Relaxed structures from a DFT study of these cases:
- a Ga vacancy with added H near the interface of SiO2 on the polar faces of GaN
- a Ga vacancy near the interface of SiO2 on the polar faces of GaN

They can include metastable forms and reference structures, such as a clean host or a free molecule. Learned potentials proposed many of the starting structures, and made any amorphous part.

A periodic cell (Ga78H7N75O73Si33, charge -2), relaxed in r2SCAN:
266
Lattice="11.4786 0 0 -0.4415 11.4701 0 0.483 -0.349 25.1699" pbc="T T T"
N 2.295 8.889 0.431
N 8.455 7.249 0.504
N 4.591 11.152 0.597
N 9.376 4.223 0.686
N 6.246 4.925 0.729
N 3.218 5.775 0.711
N 0.111 6.519 0.715
N 5.407 8.056 0.679
N 1.888 0.503 0.847
N 1.007 3.512 0.839
N 10.71 9.608 0.819
N 7.718 10.393 0.826
N 10.311 1.229 0.896
N 7.194 1.964 0.881
N 4.109 2.763 0.955
Ga 4.07 9.388 1.233
Ga 8.011 5.475 1.272
Ga 1.875 7.103 1.277
Ga 10.25 7.78 1.262
Ga 7.192 8.59 1.339
Ga 1.027 10.13 1.338
Ga 6.755 0.154 1.392
Ga 3.722 0.924 1.365
Ga 8.972 2.474 1.436
Ga 2.761 4.038 1.44
Ga 11.117 4.779 1.369
Ga 4.996 6.247 1.378
Ga 0.56 1.749 1.501
Ga 5.88 3.23 1.519
Ga 9.45 10.929 1.493
N 8.061 5.54 3.243
N 1.897 7.096 3.242
N 10.247 7.821 3.235
N 4.092 9.36 3.215
N 6.748 0.165 3.337
N 3.686 0.933 3.329
N 11.146 4.768 3.315
N 4.99 6.305 3.304
N 7.185 8.578 3.275
N 1.024 10.111 3.287
N 0.583 1.727 3.41
N 8.952 2.483 3.375
N 5.874 3.239 3.42
N 2.768 4.024 3.36
N 9.416 10.891 3.404
Ga 0.118 6.572 3.911
Ga 1.915 0.427 3.964
Ga 10.287 1.215 4.026
Ga 7.191 1.947 4.014
Ga 4.093 2.731 4.004
Ga 1.003 3.523 4.006
Ga 9.372 4.286 3.972
Ga 6.317 5.046 3.992
Ga 3.221 5.822 3.958
Ga 8.503 7.306 3.953
Ga 5.411 8.095 3.966
Ga 2.361 8.858 3.961
Ga 10.734 9.583 3.957
Ga 7.632 10.356 3.981
Ga 4.546 11.111 3.989
N 1.901 0.437 5.901
N 7.187 1.966 5.936
N 4.097 2.751 5.935
N 1.007 3.512 5.928
N 9.38 4.285 5.912
N 6.32 5.048 5.914
N 3.234 5.82 5.877
N 0.125 6.572 5.866
N 8.51 7.315 5.892
N 5.425 8.098 5.91
N 2.37 8.869 5.909
N 10.738 9.6 5.897
N 7.635 10.369 5.905
N 4.551 11.121 5.939
N 10.292 1.211 5.956
Ga 3.666 0.95 6.54
Ga 11.152 4.788 6.533
Ga 1.908 7.074 6.514
Ga 1.022 10.127 6.544
Ga 6.77 0.173 6.567
Ga 0.596 1.718 6.565
Ga 8.948 2.495 6.551
Ga 5.878 3.275 6.576
Ga 2.776 4.06 6.555
Ga 8.056 5.556 6.603
Ga 10.263 7.829 6.56
Ga 7.18 8.588 6.642
Ga 9.397 10.869 6.552
Ga 5 6.324 6.651
Ga 4.145 9.331 6.712
N 1.908 7.066 8.436
N 6.793 0.198 8.505
N 3.641 1.022 8.471
N 0.611 1.716 8.52
N 8.949 2.495 8.476
N 5.892 3.249 8.514
N 2.73 4.072 8.477
N 11.146 4.768 8.469
N 4.98 6.208 8.514
N 10.293 7.829 8.517
N 7.296 8.633 8.507
N 0.974 10.167 8.491
N 9.42 10.906 8.486
N 8.058 5.538 8.561
N 4.01 9.477 8.639
Ga 10.279 1.222 9.045
Ga 4.077 2.821 9.05
Ga 7.196 1.98 9.149
Ga 1.012 3.529 9.116
Ga 9.387 4.261 9.142
Ga 0.167 6.548 9.051
Ga 2.265 8.844 9.076
Ga 10.722 9.635 9.127
Ga 4.555 11.248 9.057
Ga 1.943 0.433 9.16
Ga 6.257 5.063 9.23
Ga 3.28 5.853 9.172
Ga 8.452 7.347 9.161
Ga 7.651 10.338 9.157
H 5.766 7.767 10.303
N 4.037 2.795 10.939
Ga 4.198 9.297 10.914
N 10.301 1.226 10.955
N 0.181 6.548 10.967
N 2.365 8.808 11.019
N 4.579 11.181 11.032
N 7.178 1.967 11.108
N 0.981 3.499 11.095
N 9.396 4.211 11.069
N 3.238 5.806 11.113
N 10.832 9.602 11.133
N 7.76 10.396 11.119
N 8.528 7.307 11.197
N 1.985 0.433 11.255
N 6.263 4.985 11.293
N 5.559 8.008 11.288
Ga 10.338 7.794 11.41
Ga 0.566 1.686 11.471
Ga 6.801 0.158 11.698
Ga 3.815 1.054 11.696
Ga 8.962 2.436 11.734
Ga 5.77 3.145 11.709
Ga 11.146 4.81 11.657
Ga 9.539 10.933 11.708
Ga 2.761 4.037 11.767
Ga 8.081 5.468 11.78
Ga 1.916 7.053 11.804
Ga 7.303 8.667 11.917
Ga 1.149 10.054 11.868
Ga 4.921 6.26 11.995
O 4.888 2.033 13.194
O 10.734 -0.018 13.326
H 2.705 3.927 13.289
H 1.738 6.988 13.313
O 6.611 -0.15 13.448
O 11.077 5.336 13.389
O 8.986 1.959 13.49
O 8.391 5.242 13.538
O 1.406 9.688 13.626
O 7.413 8.978 13.714
O 4.769 6.324 13.83
Si 9.754 0.81 14.333
Si 9.786 5.329 14.328
Si 6.984 10.364 14.444
Si 4.939 2.387 14.795
O 6.091 3.55 14.902
Si 2.317 9.447 14.913
O 3.15 8.059 14.987
O 3.418 10.65 14.961
O 8.297 11.183 14.988
Si 3.897 6.633 15.149
O 3.482 2.903 15.288
O 9.741 6.686 15.262
O 9.908 4.092 15.352
O 2.759 5.464 15.367
O 10.627 1.532 15.506
O 5.951 10.154 15.698
O 5.352 1.155 15.753
O 0.923 3.452 15.778
Si 2.451 3.978 15.93
O 7.435 5.705 16.035
Si 4.624 11.04 15.968
Si 10.86 3.03 16.077
Si 6.813 4.194 16.204
O 1.439 9.512 16.267
Si 8.606 6.806 16.398
O 4.779 6.71 16.562
O 8.216 8.381 16.621
O 7.856 3.128 16.825
O 10.432 9.861 16.896
O 5.634 4.364 17.314
O 2.678 4.016 17.514
Si 0.442 9.573 17.498
Si 8.951 9.55 17.483
O 4.125 10.768 17.488
O 10.352 3.055 17.645
O 7.988 10.833 17.732
Si 5.282 5.852 17.861
O 9.156 6.352 17.863
Si 8.793 3.041 18.15
O 0.487 8.168 18.335
O 0.896 10.787 18.501
O 6.625 6.34 18.688
Si 2.74 4.806 18.899
O 4.081 5.726 18.942
Si 4.773 -0.214 19.011
Si 7.911 0.181 19.048
O 8.483 1.684 18.959
O 9.301 9.074 19.006
O 8.374 4.267 19.145
O 1.452 5.767 19.101
Si 8.162 5.878 19.055
O 6.322 0.181 19.183
O 3.919 1.147 19.255
Si 0.979 7.24 19.571
Si 1.121 -0.199 20.04
O 2.792 3.615 19.976
O 3.901 10.036 20.01
O 1.61 1.317 20.341
Si 3.068 2.063 20.295
O 2.266 7.943 20.251
Si 9.381 10.009 20.335
O 8.043 10.908 20.381
O 10.592 11.081 20.375
O 8.614 6.554 20.451
O 11.244 7.019 20.646
Si 2.783 9.313 20.942
O 1.518 10.319 21.037
Si 9.787 7.29 21.291
O 9.549 8.884 21.464
O 3.95 2.181 21.642
O 5.334 0.041 22.334
O 3.211 8.922 22.463
Si 4.829 1.488 22.791
O 9.657 6.733 22.831
O 5.731 8.983 23.389
O 6.05 2.261 23.534
O 4.908 4.485 23.502
O 11.068 4.607 23.527
O 2.325 5.089 23.547
O 1.091 7.686 23.519
O 9.788 2.254 23.597
O 8.357 4.416 23.608
O 1.123 1.218 23.721
O 6.979 6.594 23.65
O 7.786 -0.224 23.779
O 4.286 6.932 23.79
Si 2.27 8.729 23.793
O 8.338 8.669 23.795
Ga 5.599 10.72 23.787
O 9.912 10.687 23.799
O 3.695 1.075 23.941
Ga 0.753 5.927 23.935
Si 8.532 7.085 23.941
O 1.651 10.24 23.86
Si 9.79 3.792 24.036
Ga 6.598 4.027 23.962
Ga 10.859 0.922 24.104
Si 3.775 5.412 24.091
Si 5.738 7.589 24.086
Si 8.448 10.2 24.23
Si 2.314 0.314 24.263
H 7.652 1.578 25.025
H 1.497 3.112 24.986
H 11.144 9.375 24.972
H 4.659 2.434 25.11

A periodic cell (Ga78H7N75O73Si33, charge +4), relaxed in HSE06:
266
Lattice="11.4786 0 0 -0.4415 11.4701 0 0.483 -0.349 25.1699" pbc="T T T"
N 2.283 8.856 0.413
N 8.452 7.203 0.508
N 4.579 11.129 0.574
N 9.381 4.179 0.693
N 3.207 5.739 0.713
N 0.104 6.48 0.691
N 5.401 8.012 0.698
N 1.873 0.464 0.838
N 0.993 3.471 0.834
N 6.234 4.883 0.752
N 10.701 9.565 0.808
N 10.305 1.2 0.893
N 7.192 1.938 0.883
N 4.095 2.727 0.945
N 7.715 10.357 0.864
Ga 4.042 9.372 1.131
Ga 8.01 5.422 1.192
Ga 1.857 7.076 1.199
Ga 10.255 7.739 1.196
Ga 6.738 0.128 1.315
Ga 3.7 0.889 1.296
Ga 11.115 4.745 1.326
Ga 4.979 6.195 1.324
Ga 7.2 8.553 1.265
Ga 1.016 10.098 1.276
Ga 8.971 2.433 1.407
Ga 2.743 3.989 1.383
Ga 9.465 10.903 1.444
Ga 0.553 1.707 1.469
Ga 5.861 3.176 1.482
N 8.063 5.481 3.222
N 1.865 7.066 3.215
N 10.252 7.788 3.219
N 4.037 9.36 3.156
N 6.723 0.147 3.309
N 3.653 0.908 3.309
N 2.74 3.966 3.34
N 11.135 4.731 3.314
N 4.957 6.251 3.342
N 7.185 8.549 3.307
N 0.997 10.083 3.262
N 0.568 1.684 3.41
N 8.936 2.44 3.388
N 5.846 3.183 3.42
N 9.425 10.862 3.392
Ga 5.343 8.106 3.72
Ga 3.127 5.759 3.832
Ga 8.536 7.227 3.821
Ga 7.639 10.395 3.841
Ga 1.896 0.383 3.931
Ga 9.375 4.231 3.933
Ga 6.338 4.963 3.865
Ga 0.103 6.529 3.863
Ga 2.313 8.833 3.883
Ga 10.733 9.552 3.91
Ga 4.516 11.107 3.906
Ga 10.283 1.182 3.992
Ga 7.175 1.908 3.978
Ga 4.058 2.68 3.964
Ga 0.978 3.472 3.965
N 5.362 8.098 5.775
N 1.883 0.38 5.909
N 7.152 1.929 5.944
N 4.061 2.707 5.947
N 0.98 3.466 5.919
N 9.348 4.252 5.919
N 6.298 5.004 5.9
N 3.167 5.758 5.851
N 0.102 6.528 5.876
N 8.499 7.257 5.867
Ga 7.169 8.563 5.937
N 2.321 8.829 5.862
N 10.725 9.558 5.893
N 7.623 10.362 5.883
N 4.529 11.109 5.886
N 10.269 1.164 5.966
Ga 4.946 6.285 5.964
Ga 6.718 0.139 6.524
Ga 3.634 0.897 6.539
Ga 0.586 1.669 6.532
Ga 8.925 2.448 6.51
Ga 5.83 3.219 6.521
Ga 2.729 3.983 6.524
Ga 11.136 4.733 6.5
Ga 1.877 7.06 6.463
Ga 10.258 7.803 6.5
Ga 4.058 9.354 6.55
Ga 9.409 10.823 6.511
Ga 8.036 5.506 6.555
Ga 0.999 10.086 6.559
N 1.93 7.05 8.417
N 6.745 0.135 8.51
N 3.642 0.92 8.506
N 0.608 1.659 8.506
N 8.904 2.436 8.46
N 5.823 3.264 8.506
N 2.712 4.008 8.492
N 11.139 4.719 8.469
N 10.223 7.804 8.488
N 4.083 9.367 8.47
N 9.421 10.789 8.486
N 7.997 5.508 8.569
N 5.872 7.982 8.647
N 0.994 10.075 8.556
N 6.856 8.504 8.712
Ga 10.294 1.176 9.005
Ga 0.143 6.528 8.998
Ga 7.148 1.933 9.134
Ga 4.031 2.716 9.096
Ga 9.418 4.159 9.13
Ga 2.381 8.816 9.135
Ga 4.513 11.099 9.127
Ga 1.91 0.382 9.225
Ga 0.943 3.422 9.197
Ga 10.751 9.546 9.247
Ga 2.889 5.694 9.303
Ga 7.733 10.633 9.287
Ga 8.728 7.068 9.365
Ga 6.497 4.734 9.46
H 5.481 7.89 10.59
N 10.228 1.165 10.88
N 0.23 6.522 10.865
N 3.989 2.76 10.976
N 7.117 1.95 11.082
N 9.354 4.208 11.063
N 3.271 5.773 11.115
N 2.385 8.793 11.085
N 7.738 10.358 11.15
N 4.529 11.145 11.114
N 0.894 3.425 11.217
N 8.517 7.265 11.233
N 1.924 0.405 11.282
N 6.233 4.937 11.337
N 10.787 9.475 11.282
Ga 11.112 4.846 11.635
N 5.471 8.039 11.595
Ga 4.093 9.374 11.585
Ga 0.424 1.556 11.739
Ga 8.929 2.4 11.67
Ga 9.561 10.912 11.748
Ga 6.769 0.164 11.759
Ga 3.734 1.036 11.764
Ga 5.704 3.063 11.829
Ga 2.71 3.965 11.835
Ga 1.901 7.032 11.812
Ga 10.395 7.598 11.78
Ga 8.056 5.43 11.878
Ga 1.107 10.039 11.938
Ga 7.311 8.634 12.024
Ga 4.9 6.209 12.152
O 10.611 6.074 13.06
O 10.967 0.372 13.187
O 4.893 2.021 13.232
H 1.697 6.856 13.314
O 8.932 1.993 13.418
H 2.753 4.026 13.357
O 6.18 11.17 13.447
O 8.223 5.277 13.628
O 1.542 9.735 13.644
O 7.541 8.933 13.771
O 4.794 6.235 13.926
Si 9.823 0.965 14.284
Si 9.643 5.582 14.321
Si 7.103 10.34 14.479
O 8.503 11.157 14.735
Si 4.975 2.418 14.864
O 6.09 3.61 14.892
O 3.17 8.032 14.886
O 10.24 4.249 14.951
Si 2.409 9.461 14.977
O 3.583 10.589 14.979
Si 3.896 6.628 15.231
O 3.521 2.925 15.319
O 9.643 6.826 15.327
O 2.758 5.468 15.386
O 10.582 1.696 15.48
O 5.438 1.168 15.742
O 1.011 3.441 15.748
O 6.123 10.232 15.758
Si 10.921 3.203 15.992
Si 2.503 3.991 16.004
O 7.376 5.844 16.036
Si 4.743 11.056 16.024
Si 6.79 4.317 16.196
O 1.522 9.539 16.295
Si 8.518 6.938 16.489
O 4.745 6.774 16.621
O 7.927 3.311 16.725
O 8.192 8.513 16.686
O 10.499 9.844 16.858
O 5.62 4.438 17.305
O 10.352 3.357 17.501
Si 0.488 9.57 17.52
Si 9.033 9.634 17.524
O 4.22 10.806 17.517
O 2.686 4.064 17.572
O 8.126 10.958 17.7
Si 5.266 5.906 17.924
O 9.111 6.443 17.9
Si 8.823 3.194 18.085
O 0.535 8.146 18.3
O 0.896 10.778 18.531
O 6.608 6.402 18.72
O 8.579 1.802 18.834
Si 8.017 0.301 19.009
Si 2.748 4.84 18.974
O 4.077 5.772 18.993
O 9.396 9.18 19.036
Si 4.884 -0.182 19.054
O 6.428 0.258 19.148
O 8.357 4.341 19.133
Si 8.137 5.946 19.102
O 1.457 5.783 19.195
O 4.002 1.152 19.323
Si 0.998 7.28 19.591
O 2.861 3.64 20.019
O 4.038 10.031 20.017
Si 1.188 -0.161 20.062
O 2.28 8.016 20.242
O 1.638 1.373 20.295
Si 3.106 2.082 20.312
Si 9.434 10.094 20.38
O 8.151 11.064 20.355
O 8.605 6.607 20.488
O 10.697 11.085 20.51
O 11.243 7.131 20.656
Si 2.871 9.355 20.922
O 1.679 10.434 21.045
Si 9.784 7.363 21.294
O 9.474 8.941 21.501
O 3.923 2.195 21.704
O 5.376 0.065 22.296
O 3.24 8.932 22.465
Si 4.825 1.476 22.796
O 9.681 6.755 22.833
O 5.727 8.956 23.426
O 4.926 4.483 23.501
O 11.067 4.559 23.535
O 1.106 7.64 23.508
O 6.024 2.237 23.599
O 9.742 2.214 23.625
O 2.324 5.034 23.565
O 1.119 1.2 23.743
O 8.365 4.435 23.672
O 6.971 6.551 23.656
Si 2.265 8.702 23.742
Ga 5.604 10.703 23.718
O 7.785 -0.249 23.848
O 4.272 6.912 23.814
Ga 6.602 3.996 23.92
Ga 0.751 5.887 23.866
Si 8.528 7.033 23.917
O 8.296 8.62 23.867
O 1.605 10.19 23.877
O 9.911 10.637 23.861
O 3.714 0.98 23.954
Si 9.791 3.754 24.027
Ga 10.85 0.89 24.057
Si 3.773 5.383 24.065
Si 5.736 7.547 24.071
Si 2.303 0.268 24.236
Si 8.442 10.157 24.245
H 7.654 1.566 25.026
H 1.475 3.061 24.981
H 11.133 9.343 24.962
H 4.676 2.399 25.099

A periodic cell (Ga78H7N75O73Si33, charge +4), relaxed in HSE06:
266
Lattice="11.4786 0 0 -0.4415 11.4701 0 0.483 -0.349 25.1699" pbc="T T T"
N 2.273 8.861 0.414
N 8.441 7.208 0.505
N 4.568 11.132 0.578
N 9.369 4.184 0.693
N 3.197 5.745 0.717
N 0.091 6.485 0.688
N 5.39 8.014 0.702
N 1.862 0.47 0.833
N 0.981 3.476 0.83
N 6.224 4.889 0.756
N 10.688 9.568 0.806
N 10.293 1.203 0.89
N 7.18 1.942 0.882
N 4.085 2.733 0.941
N 7.703 10.359 0.861
Ga 4.032 9.375 1.132
Ga 8 5.428 1.193
Ga 1.844 7.081 1.194
Ga 10.241 7.743 1.195
Ga 6.73 0.131 1.313
Ga 3.688 0.896 1.289
Ga 11.104 4.75 1.322
Ga 4.969 6.199 1.329
Ga 7.189 8.555 1.264
Ga 1.002 10.105 1.268
Ga 8.96 2.438 1.405
Ga 2.731 3.994 1.38
Ga 9.451 10.907 1.443
Ga 0.54 1.712 1.463
Ga 5.851 3.18 1.482
N 8.053 5.489 3.225
N 1.85 7.07 3.212
N 10.235 7.792 3.22
N 4.027 9.362 3.168
N 6.713 0.149 3.309
N 3.639 0.916 3.305
N 2.729 3.972 3.337
N 11.124 4.735 3.31
N 7.172 8.552 3.303
N 0.98 10.091 3.256
N 0.555 1.69 3.404
N 8.925 2.444 3.385
N 5.836 3.188 3.42
N 4.948 6.258 3.358
N 9.408 10.866 3.392
Ga 5.341 8.112 3.726
Ga 3.111 5.764 3.83
Ga 8.519 7.236 3.831
Ga 7.625 10.391 3.848
Ga 1.882 0.39 3.924
Ga 9.366 4.235 3.931
Ga 6.333 4.965 3.869
Ga 0.087 6.532 3.861
Ga 2.291 8.838 3.869
Ga 10.717 9.556 3.906
Ga 4.504 11.12 3.894
Ga 10.271 1.185 3.988
Ga 7.166 1.912 3.976
Ga 4.048 2.688 3.961
Ga 0.966 3.476 3.961
N 3.151 5.765 5.847
N 5.351 8.101 5.822
N 1.869 0.388 5.904
N 7.141 1.931 5.943
N 4.052 2.718 5.944
N 0.972 3.47 5.914
N 9.341 4.251 5.916
N 6.294 5.009 5.906
N 0.089 6.531 5.873
N 8.485 7.26 5.876
N 2.289 8.839 5.851
N 10.704 9.56 5.889
N 7.606 10.364 5.886
N 4.511 11.125 5.882
N 10.259 1.165 5.96
Ga 4.933 6.279 5.956
Ga 7.159 8.566 6.002
Ga 6.706 0.145 6.523
Ga 3.614 0.916 6.534
Ga 0.572 1.677 6.531
Ga 8.916 2.447 6.509
Ga 5.823 3.223 6.525
Ga 2.717 3.99 6.525
Ga 11.128 4.734 6.5
Ga 1.862 7.064 6.458
Ga 10.247 7.804 6.505
Ga 4.022 9.373 6.473
Ga 9.393 10.829 6.51
Ga 8.036 5.505 6.567
Ga 0.968 10.1 6.553
N 1.933 7.063 8.411
N 3.944 9.451 8.432
N 6.726 0.125 8.508
N 3.62 0.937 8.5
N 0.599 1.668 8.503
N 8.9 2.42 8.457
N 5.822 3.267 8.505
N 2.706 4.019 8.488
N 11.141 4.716 8.465
N 10.233 7.802 8.489
N 0.947 10.105 8.549
N 9.406 10.791 8.48
N 8.028 5.484 8.574
N 6.814 8.374 8.706
H 4.569 8.754 8.803
Ga 10.293 1.174 9.015
Ga 0.153 6.518 9
Ga 7.143 1.937 9.14
Ga 4.025 2.736 9.104
Ga 9.428 4.133 9.136
N 6.087 7.636 9.081
Ga 1.89 0.401 9.243
Ga 0.944 3.425 9.208
Ga 2.248 8.833 9.169
Ga 4.493 11.178 9.164
Ga 2.884 5.7 9.314
Ga 10.717 9.55 9.266
Ga 7.736 10.674 9.31
Ga 8.825 6.984 9.425
Ga 6.517 4.727 9.474
N 10.228 1.155 10.887
N 0.23 6.523 10.865
N 3.992 2.759 10.98
N 7.117 1.949 11.082
N 9.363 4.201 11.064
N 3.265 5.77 11.116
N 2.391 8.802 11.081
N 7.739 10.361 11.147
N 4.523 11.137 11.111
N 0.898 3.422 11.217
N 1.926 0.409 11.287
N 6.246 4.93 11.336
N 8.545 7.25 11.256
N 10.794 9.476 11.291
N 5.499 8.05 11.499
Ga 4.165 9.304 11.547
Ga 11.118 4.843 11.641
Ga 8.929 2.395 11.679
Ga 6.762 0.158 11.759
Ga 3.742 1.035 11.782
Ga 0.422 1.554 11.752
Ga 5.705 3.077 11.838
Ga 2.721 3.976 11.845
Ga 1.912 7.035 11.816
Ga 10.404 7.599 11.814
Ga 9.557 10.901 11.77
Ga 8.058 5.423 11.894
Ga 7.244 8.614 11.997
Ga 1.124 10.042 11.953
Ga 4.94 6.31 12.075
O 10.637 6.062 13.072
O 10.976 0.376 13.193
O 4.894 2.017 13.232
H 1.679 6.877 13.314
O 8.96 2.012 13.43
H 2.722 3.992 13.366
O 6.218 11.228 13.461
O 8.252 5.243 13.638
O 7.602 8.978 13.725
O 1.521 9.734 13.663
O 4.78 6.209 13.865
Si 9.839 0.974 14.298
Si 9.664 5.572 14.33
Si 7.13 10.353 14.465
O 8.521 11.174 14.762
Si 4.99 2.409 14.867
O 6.111 3.595 14.89
O 3.182 8.024 14.863
O 10.265 4.253 14.98
Si 2.42 9.449 14.973
O 3.588 10.583 14.978
Si 3.915 6.615 15.183
O 3.54 2.919 15.325
O 9.654 6.831 15.32
O 2.77 5.462 15.365
O 10.606 1.697 15.493
O 5.452 1.156 15.741
O 6.137 10.216 15.736
O 1.033 3.432 15.759
Si 10.944 3.2 16.01
Si 2.523 3.993 15.997
O 7.396 5.838 16.031
Si 4.76 11.041 16.013
Si 6.81 4.309 16.191
O 1.544 9.514 16.302
Si 8.532 6.937 16.484
O 4.769 6.758 16.577
O 7.949 3.307 16.725
O 8.204 8.512 16.684
O 10.513 9.842 16.859
O 5.641 4.433 17.301
O 10.372 3.351 17.519
Si 0.502 9.562 17.519
Si 9.046 9.634 17.521
O 4.248 10.793 17.513
O 2.707 4.077 17.564
O 8.138 10.958 17.703
Si 5.282 5.911 17.894
O 9.128 6.442 17.894
Si 8.837 3.193 18.09
O 0.537 8.142 18.309
O 0.914 10.772 18.527
O 6.621 6.41 18.697
O 8.588 1.803 18.842
Si 4.898 -0.187 19.047
Si 8.029 0.3 19.012
Si 2.771 4.851 18.965
O 4.093 5.793 18.969
O 9.406 9.179 19.035
O 8.366 4.345 19.133
Si 8.146 5.95 19.091
O 6.441 0.255 19.156
O 1.476 5.785 19.202
O 4.016 1.149 19.314
Si 1.005 7.278 19.597
O 2.895 3.648 20.006
O 4.047 10.029 20.015
Si 1.201 -0.153 20.052
O 1.647 1.385 20.272
Si 3.119 2.086 20.295
O 2.278 8.024 20.254
Si 9.449 10.095 20.376
O 8.165 11.064 20.358
O 8.606 6.614 20.48
O 10.711 11.087 20.502
O 11.249 7.118 20.661
Si 2.876 9.365 20.922
O 1.695 10.455 21.046
Si 9.787 7.363 21.29
O 9.492 8.942 21.5
O 3.921 2.194 21.697
O 5.37 0.066 22.296
O 3.239 8.944 22.47
Si 4.818 1.477 22.793
O 9.673 6.755 22.831
O 5.72 8.959 23.434
O 4.914 4.484 23.506
O 11.057 4.56 23.536
O 1.102 7.643 23.506
O 6.015 2.239 23.599
O 9.729 2.217 23.626
O 2.312 5.036 23.572
O 1.108 1.205 23.74
O 8.354 4.44 23.673
O 6.961 6.554 23.657
Si 2.257 8.709 23.739
Ga 5.595 10.706 23.718
O 4.262 6.915 23.814
O 7.775 -0.244 23.851
Ga 6.591 3.998 23.918
Ga 0.739 5.892 23.861
Si 8.519 7.037 23.912
O 8.289 8.623 23.86
O 1.591 10.193 23.877
O 9.901 10.641 23.859
O 3.705 0.982 23.95
Si 9.78 3.758 24.026
Ga 10.839 0.893 24.053
Si 3.763 5.387 24.067
Si 5.726 7.548 24.073
Si 2.292 0.273 24.23
Si 8.432 10.16 24.241
H 7.642 1.569 25.026
H 1.464 3.068 24.976
H 11.116 9.346 24.96
H 4.668 2.407 25.096
